Calculated properties

Crystal; Space group; System; Theory; Result; experimental value
molybdenum titanium nitride MoTi₅N₆; P4/mmm, No. 123; at the lattice parameters of ZrTi₅N₆; PBEsol; DOS within ~0.4 eV of E_F 0.498 states/eV per atom; -
tungsten titanium nitride WTi₃N₄; P3m1, No. 156; -; MS0; formation energy -1.0 eV/atom; -
ordered La₂PtSi₀.₅Ge₂.₅; Fmm2, No. 42; -; HSE06; calculated band gap 0.0 eV; -
beryllium lead antimonide BePbSb₂; I4̄2d, No. 122; -1% isotropic strain within the (100) plane; AM05; volume per atom 29 A^3/atom; -
W3Pt6Co2Cu; Cmmm; -; EAM (force field); volume per atom 15 A^3/atom; -
Bi2Te3-type indium(III) telluride; -; +4.5% [112̄0] uniaxial strain; HSE06+D3(BJ); calculated band gap 0.0 eV; unstrained In2Te3 (α, F-43m): band gap = 1.1 eV (298 K)
intermetallic LaTi₂Ga₂; I4/mmm, No. 139; -; r²SCAN+rVV10; volume per atom 21 A^3/atom; -
beryllium zinc selenide Be₃ZnSe₄; P4̄3m, No. 215; at 7.5 GPa; PBEsol; wavenumber of the lowest-lying optical phonon at the Brillouin zone centre (negative if imaginary) 94.71 cm⁻¹; -